wurtzite AlN in P63mc, Ca on Al's site next to Ti on Al's site, charge +1, spin 1/2, about C1 symmetry, nucleus: N with 4 Al at 1.85 to 1.90 Å, 2.77 Å from the atom with the most spin by r2SCAN on HSE06 geometries => quadrupole coupling eQVzz/h of ¹⁴N -0.11 MHz, net spin on the atom (in its Voronoi cell) 0.070 electrons
h-boron nitride in P6₃/mmc, #194, Mg_B-N_B complex, at the measured lattice, charge 0, spin 1/2, about C1 symmetry, nucleus: N with 1 N at 1.31 Å, 1 B at 1.44 Å and 1 Mg at 1.94 Å, 1.31 Å from the atom with the most spin by PBEsol on HSE06 geometries (remark: the sign means little, as η is near 1) => quadrupole coupling eQVzz/h of ¹⁴N 4.87 MHz